Task: estimate the PBEsol+DMFT result for trigonal Cr2SbTe6 [P-31m].
Answer: largest paramagnetic-state d-shell local moment at long times 3.086 μ_B and largest instantaneous d-electron local moment 3.365 μ_B

Task: estimate the PBEsol+DMFT result for FeCo2Ru5 [Cmmm] (remark: not the ground state).
Answer: largest paramagnetic-state d-shell local moment at long times 1.211 μ_B, largest instantaneous d-electron local moment 2.164 μ_B and m*/m_band 1.664

Q: What does PBEsol+DMFT give for tetragonal Co2NiAl3 [P4/mmm]?
A: The largest paramagnetic-state d-shell local moment at long times is 0.204 μ_B, the largest instantaneous d-electron local moment is 1.323 μ_B and the m*/m_band is 1.400.

Task: estimate the PBEsol+DMFT result for tetragonal Fe2SbO [I41/amd] (at the lattice parameters of Fe2BiO).
Answer: largest paramagnetic-state d-shell local moment at long times 2.436 μ_B and largest instantaneous d-electron local moment 2.722 μ_B

Task: estimate the PBEsol+DMFT result for tetragonal CrCo4 [I4/m].
Answer: largest paramagnetic-state d-shell local moment at long times 0.395 μ_B, largest instantaneous d-electron local moment 2.087 μ_B and m*/m_band 1.685

Task: estimate the PBEsol+DMFT result for rhombohedral ScTiP2 [R-3m].
Answer: largest paramagnetic-state d-shell local moment at long times 0.151 μ_B, largest instantaneous d-electron local moment 1.577 μ_B and m*/m_band 1.136

Q: What does PBEsol+DMFT give for NiCo4Ge2 [R-3m] (+1.5% biaxial strain in the (0001) plane)?
A: The largest paramagnetic-state d-shell local moment at long times is 0.325 μ_B, the largest instantaneous d-electron local moment is 1.435 μ_B and the m*/m_band is 1.703.

Q: What does PBEsol+DMFT give for NbCo2Ir [Fm-3m]?
A: The largest paramagnetic-state d-shell local moment at long times is 1.007 μ_B, the largest instantaneous d-electron local moment is 1.748 μ_B and the m*/m_band is 2.701.

Task: estimate the PBEsol+DMFT result for cubic Pt7Pd [Fm-3m].
Answer: largest paramagnetic-state d-shell local moment at long times 0.101 μ_B, largest instantaneous d-electron local moment 0.760 μ_B and m*/m_band 1.019

Q: What does PBEsol+DMFT give for V2PdCu [P4/mmm]?
A: The largest paramagnetic-state d-shell local moment at long times is 0.511 μ_B, the largest instantaneous d-electron local moment is 2.025 μ_B and the m*/m_band is 1.453.

Q: What does PBEsol+DMFT give for rhombohedral Sc4RuAu2Ga [R-3m]?
A: The largest paramagnetic-state d-shell local moment at long times is 0.045 μ_B, the largest instantaneous d-electron local moment is 1.455 μ_B and the m*/m_band is 1.019.

Q: What does PBEsol+DMFT give for tetragonal RuCo4Al5 [P4/mmm]?
A: The largest paramagnetic-state d-shell local moment at long times is 0.136 μ_B, the largest instantaneous d-electron local moment is 1.361 μ_B and the m*/m_band is 1.336.

Q: What does PBEsol+DMFT give for trigonal Rb2NaCrI6 [P-3m1]?
A: The largest paramagnetic-state d-shell local moment at long times is 3.391 μ_B and the largest instantaneous d-electron local moment is 3.570 μ_B.

Task: estimate the PBEsol+DMFT result for trigonal W5MoN6 [P3m1] (under biaxial strain of -1% in the (0001) plane).
Answer: largest paramagnetic-state d-shell local moment at long times 0.135 μ_B, largest instantaneous d-electron local moment 1.748 μ_B and m*/m_band 1.020

Task: estimate the PBEsol+DMFT result for Pd2BiSbAs2 [P21].
Answer: largest paramagnetic-state d-shell local moment at long times 0.009 μ_B, largest instantaneous d-electron local moment 0.815 μ_B and m*/m_band 1.009

Q: What does PBEsol+DMFT give for tetragonal Ti8Fe6IrPt [I4/mmm]?
A: The largest paramagnetic-state d-shell local moment at long times is 0.326 μ_B, the largest instantaneous d-electron local moment is 1.711 μ_B and the m*/m_band is 1.313.

Q: What does PBEsol+DMFT give for cubic YCoZn4 [F-43m] (at a pressure of 5 GPa)?
A: The largest paramagnetic-state d-shell local moment at long times is 0.030 μ_B and the largest instantaneous d-electron local moment is 1.404 μ_B.

Task: estimate the PBEsol+DMFT result for tetragonal NbZn2In [P4/mmm].
Answer: largest paramagnetic-state d-shell local moment at long times 0.100 μ_B, largest instantaneous d-electron local moment 1.743 μ_B and m*/m_band 1.097

Q: What does PBEsol+DMFT give for tetragonal Ba2LuRuO6 [P4/mmm] (at the lattice parameters of Sr2LuRuO6)?
A: The largest paramagnetic-state d-shell local moment at long times is 2.144 μ_B and the largest instantaneous d-electron local moment is 2.511 μ_B.

Task: estimate the PBEsol+DMFT result for CrRh4 [I4/m] (-2% biaxial strain in the (001) plane).
Answer: largest paramagnetic-state d-shell local moment at long times 1.678 μ_B, largest instantaneous d-electron local moment 2.665 μ_B and m*/m_band 1.998

Task: estimate the PBEsol+DMFT result for trigonal K2MgCoH6 [P-3m1] (at a pressure of 5 GPa).
Answer: largest paramagnetic-state d-shell local moment at long times 0.302 μ_B, largest instantaneous d-electron local moment 1.232 μ_B and m*/m_band 1.361

Q: What does PBEsol+DMFT give for orthorhombic MnNi8Pt2Pd [Amm2]?
A: The largest paramagnetic-state d-shell local moment at long times is 3.758 μ_B and the largest instantaneous d-electron local moment is 3.887 μ_B.

Task: estimate the PBEsol+DMFT result for rhombohedral Pd3O8 [R-3].
Answer: largest paramagnetic-state d-shell local moment at long times 0.315 μ_B, largest instantaneous d-electron local moment 1.177 μ_B and m*/m_band 1.656

Q: What does PBEsol+DMFT give for rhombohedral MgMnIr2 [R-3m]?
A: The largest paramagnetic-state d-shell local moment at long times is 3.310 μ_B and the largest instantaneous d-electron local moment is 3.531 μ_B.

Q: What does PBEsol+DMFT give for CoNiCu [P3m1] (at 8 GPa)?
A: The largest paramagnetic-state d-shell local moment at long times is 0.843 μ_B, the largest instantaneous d-electron local moment is 1.601 μ_B and the m*/m_band is 2.181.

Task: estimate the PBEsol+DMFT result for orthorhombic ZrNiGe [Pnma] (uniaxial [010] strain of -1%).
Answer: largest paramagnetic-state d-shell local moment at long times 0.039 μ_B, largest instantaneous d-electron local moment 1.014 μ_B and m*/m_band 1.168

Task: estimate the PBEsol+DMFT result for orthorhombic Co6PdNi [Pmm2].
Answer: largest paramagnetic-state d-shell local moment at long times 0.891 μ_B, largest instantaneous d-electron local moment 1.650 μ_B and m*/m_band 2.278

Task: estimate the PBEsol+DMFT result for triclinic FeMn3Pt3 [P1].
Answer: largest paramagnetic-state d-shell local moment at long times 3.615 μ_B and largest instantaneous d-electron local moment 3.767 μ_B

Q: What does PBEsol+DMFT give for orthorhombic Ti5MoFe6 [Immm] (uniaxial [100] strain of +1.2%)?
A: The largest paramagnetic-state d-shell local moment at long times is 0.453 μ_B, the largest instantaneous d-electron local moment is 1.773 μ_B and the m*/m_band is 1.517.

Q: What does PBEsol+DMFT give for orthorhombic dichromium phosphide [Pnma]?
A: The largest paramagnetic-state d-shell local moment at long times is 1.014 μ_B, the largest instantaneous d-electron local moment is 2.220 μ_B and the m*/m_band is 2.100.

Q: What does PBEsol+DMFT give for cubic FeIrMnGa [F-43m]?
A: The largest paramagnetic-state d-shell local moment at long times is 3.181 μ_B and the largest instantaneous d-electron local moment is 3.430 μ_B.

Task: estimate the PBEsol+DMFT result for tetragonal Ag2MnSnS4 [I-4].
Answer: largest paramagnetic-state d-shell local moment at long times 4.693 μ_B and largest instantaneous d-electron local moment 4.727 μ_B